Formula	Space group	Method	Largest site-resolved magnetic moment [Bohr magnetons]	Saturation magnetisation μ_0M_s [T]	Magnitude of the spin polarisation P at the Fermi energy [%]	Magnetic energy difference ΔE = E_other − EFM (lowest-energy other order) [meV per magnetic atom]
tetragonal double perovskite Sr2CoIrO6	-	r2SCAN meta-GGA	2.80	0.58	100	56
TiNbTe4	P3m1, #156	r2SCAN+rVV10	0.65	0.07	18	1
Nb2VAl	P4_2/mmc, #131	r2SCAN meta-GGA	1.59	0.00	0.0	-32
orthorhombic perovskite CaCoO3	Pnma	r2SCAN meta-GGA	2.03	0.00	0.0	-26